* ZnCrO₄ (zinc chromate) (space group Cmcm, orthorhombic): r2SCAN meta-GGA optical dielectric constant 4.51
* KGeIO₆ (space group P312, trigonal): r2SCAN meta-GGA optical dielectric constant 2.90, lowest zone-centre optical mode frequency 108 cm^-1, highest phonon frequency at Γ with the non-analytical term correction 748 cm^-1, mean polar phonon frequency 199 cm^-1
* YAgS2 (space group P21/c): r2SCAN meta-GGA optical dielectric constant 6.51, frequency of the lowest-lying optical mode 23 cm^-1, highest phonon frequency at Γ with the non-analytical term correction 339 cm^-1, in-phase vibration frequency of Ag and its periodic replicas 84 cm^-1
* Sn6SiF16 (space group C2/c): r2SCAN meta-GGA optical dielectric constant 3.12